compound; symmetry; method; transverse speed of sound in a polycrystal [km/s]; elastic Debye temperature [K]
Al3 Ba1 Ga1 O7; P6_3, #173; MACE-MPA-0 (machine-learned potential); 4.077; 585.4
Ag4 Au2 Cu1; Immm, #71; DFT-PBEsol; 1.598; 213.1
Cl6 In1 K1 Ti1 Tl1; R3, #146; MACE-MPA-0 (machine-learned potential); 1.259; 134.6
Ag2 Al4 Cu3; Imm2, #44; EAM (force field); 2.486; 335.1
C2 Mo1 N4 Ru1 Ta4; Cm, #8; PET-OMAD-S (machine-learned potential); 2.520; 375.5
LaLuW2O8; C2; PET-OMAD-S (machine-learned potential); 2.110; 299.6
Cd3Zn2TeSe4; Cm; DFT-PBEsol; 1.821; 203.8
ordered GaP0.5As0.5; Pmc2_1, #26; DFT-PBEsol; 3.149; 375.1
Al5 As1 Se3 Te1; Imm2, #44; DFT-PBEsol; 2.497; 305.6
ordered Ba0.75Ca0.25MgBi2; I4mm, #107; SevenNet-0 (machine-learned potential); 1.188; 121.6
NiPdAu4Sn8; C2/m; MACE-MPA-0 (machine-learned potential); 1.291; 152.2
P2 Sb2 Ti1; Amm2, #38; DFT-HSE06; 2.357; 284.9
Hf4 Ni2 Pd1 Pt1 Si4; Pm, #6; MACE-MPA-0 (machine-learned potential); 2.467; 318.4
Nb5 Ni9 Ti1; Cm, #8; PET-OMat-S (machine-learned potential); 2.353; 331.5
TlGaO2; Ima2; DFT-PBEsol; 1.743; 233.9
N3 O3 Y8; C222, #21; MACE-MPA-0 (machine-learned potential); 3.618; 466.6